First-principles data

LAK on r2SCAN geometries predicts that an O atom (bonded to 3 Ga; 2.49 Å from the defect) at an O vacancy (charge 0; the missing O was bonded to 2 In and 1 Ga; nearest metals Ga at 1.7 Å, In at 1.9 Å, In at 2.4 Å, In at 3.0 Å and Ga at 3.1 Å) in amorphous In-Ga oxide (In:Ga = 2:1) (remark: such values missed their lab check; a learned potential made the glass) has a ¹⁷O quadrupolar coupling constant C_Q of 5.41 MHz.
r²SCAN predicts that an O atom (bonded to 1 In and 2 Ga; 3.60 Å from the defect) at an O vacancy holding one H (charge -1; as H on metal; the missing O was bonded to 1 In and 2 Ga; nearest metals Ga at 1.5 Å, In at 1.6 Å, Ga at 2.3 Å, Ga at 3.3 Å and In at 3.4 Å) in amorphous ternary oxide containing indium and gallium in a mole ratio of 1 to 2 (remark: such values missed their lab check; a learned potential made the glass; metals trap two of the electrons, and in HSE06 such forms are almost never as stable as charge +1) has a ¹⁷O quadrupolar coupling constant C_Q of 5.40 MHz and an EFG asymmetry parameter η of 0.45.
HSE06 on r2SCAN geometries gives an O atom (bonded to 4 Zn; 3.33 Å from the defect) at an O vacancy with one H 3.9 Å away (charge -1; as H on metal; the missing O was bonded to 4 Zn; the metals nearest to the vacant site are Zn at 1.6 Å, Zn at 1.8 Å, Zn at 1.9 Å, Zn at 2.1 Å and Zn at 2.9 Å) in amorphous ternary oxide containing gallium and zinc in a mole ratio of 1 to 2 (remark: such values missed their lab check; a learned potential made the glass; it may ionize in a larger cell; metals trap two of the electrons, and in HSE06 such forms are almost never as stable as charge +1) a ¹⁷O quadrupolar coupling constant C_Q of 1.86 MHz.
LAK on r2SCAN geometries gives an O atom (bonded to 2 In and 2 Zn; 3.84 Å from the defect) at an O vacancy (charge +2; the missing O was bonded to 2 In and 2 Zn; nearest metals Zn at 2.1 Å, In at 2.2 Å, In at 2.3 Å, Zn at 2.4 Å and Zn at 3.2 Å) in a-In–Ga–Zn–O with cation ratio In:Ga:Zn = 5:1:6 (remark: such values missed their lab check; a learned potential made the glass) a ¹⁷O quadrupolar coupling constant C_Q of 2.60 MHz.
r²SCAN gives an O atom (bonded to 2 Ga and 1 Zn; 2.93 Å from the defect) at an O vacancy holding one H (charge -1; as H on metal; the missing O was bonded to 2 Ga and 1 Zn; nearest metals Ga at 1.5 Å, Ga at 1.6 Å, Zn at 2.0 Å, Ga at 3.5 Å and Zn at 3.5 Å) in amorphous In-Ga-Zn oxide (In:Ga:Zn = 1:3:2) (remark: such values missed their lab check; a learned potential made the glass; metals trap two of the electrons, and in HSE06 such forms are almost never as stable as charge +1) a ¹⁷O quadrupolar coupling constant C_Q of 5.13 MHz and an EFG asymmetry parameter η of 0.36.
LAK on r2SCAN geometries gives an O atom (neighbours Zn at 1.89 Å (which has 4 O), In at 2.06 Å (5 O), In at 2.16 Å (4 O), In at 2.45 Å (6 O); 2.31 Å from the defect) at an O vacancy holding one H (charge +1; as H on metal; the missing O was bonded to 3 In; nearest metals In at 2.1 Å, In at 2.3 Å, In at 2.4 Å, Zn at 3.1 Å and In at 3.8 Å) in amorphous In-Zn oxide (In:Zn = 5:1) (remark: such values missed their lab check; a learned potential made the glass) a ¹⁷O quadrupolar coupling constant C_Q of -1.35 MHz and an EFG asymmetry parameter η of 0.85.
LAK on r2SCAN geometries gives an O atom (bonded to 4 Zn; 3.45 Å from the defect) at interstitial H (charge -1; as a hydroxyl; nearest metals Zn at 2.4 Å, Zn at 2.5 Å, Zn at 2.6 Å, Zn at 2.6 Å and Zn at 2.8 Å) in amorphous ternary oxide containing gallium and zinc in a mole ratio of 1 to 5 (remark: such values missed their lab check; a learned potential made the glass; it may ionize in a larger cell; metals trap two of the electrons, and in HSE06 such forms are almost never as stable as charge +1; includes a lasting rearrangement of the glass) a ¹⁷O quadrupolar coupling constant C_Q of -2.35 MHz.
r²SCAN gives an O atom (bonded to 1 In and 2 Zn; 2.90 Å from the defect) at an O vacancy (charge +2; the missing O was bonded to 3 In and 1 Zn; nearest metals Zn at 2.1 Å, In at 2.2 Å, In at 2.4 Å, In at 2.6 Å and In at 3.5 Å) in a-In–Ga–Zn–O with cation ratio In:Ga:Zn = 2:1:3 (remark: such values missed their lab check; a learned potential made the glass; includes a lasting rearrangement of the glass) a ¹⁷O quadrupolar coupling constant C_Q of 5.34 MHz and an EFG asymmetry parameter η of 0.66.
HSE06 on r2SCAN geometries predicts that an O atom (bonded to 1 Ga and 2 Zn; 2.84 Å from the defect) at interstitial H (charge -1; as H on metal; nearest metals Ga at 1.6 Å, Zn at 1.8 Å, Ga at 2.9 Å, Ga at 3.2 Å and In at 3.4 Å) in a-In–Ga–Zn–O with cation ratio In:Ga:Zn = 3:2:1 (remark: such values missed their lab check; a learned potential made the glass; usually not the lowest form at this charge) has a ¹⁷O quadrupolar coupling constant C_Q of 5.18 MHz.
r²SCAN predicts that an O atom (bonded to 4 In at 2.10 to 2.24 Å) in a-In–Ga–Zn–O with cation ratio In:Ga:Zn = 2:3:1 (defect-free quenched configuration #5) (remark: such values missed their lab check; a learned potential made the glass) has a ¹⁷O quadrupolar coupling constant C_Q of -1.45 MHz and an EFG asymmetry parameter η of 0.87.
r²SCAN predicts that an O atom (bonded to 2 In and 1 Ga; 2.73 Å from the defect) at interstitial H (charge +1; as a hydroxyl; nearest metals Zn at 2.5 Å, In at 2.6 Å, In at 2.6 Å, In at 3.3 Å and Zn at 3.4 Å) in a-In–Ga–Zn–O with cation ratio In:Ga:Zn = 4:1:1 (remark: such values missed their lab check; a learned potential made the glass) has a ¹⁷O quadrupolar coupling constant C_Q of 5.33 MHz and an EFG asymmetry parameter η of 0.27.
LAK on r2SCAN geometries predicts that an O atom (of a hydroxyl; neighbours Ga at 1.92 Å (which has 4 O), Ga at 2.17 Å (5 O); H at 0.974 Å; 0.97 Å from the defect) at interstitial H (charge -1; as a hydroxyl; nearest metals Ga at 2.5 Å, Ga at 2.8 Å, Ga at 2.8 Å, Ga at 2.8 Å and Zn at 3.2 Å) in amorphous ternary oxide containing gallium and zinc in a mole ratio of 5 to 1 (remark: such values missed their lab check; a learned potential made the glass; metals trap two of the electrons) has a ¹⁷O quadrupolar coupling constant C_Q of 7.10 MHz and an EFG asymmetry parameter η of 0.81.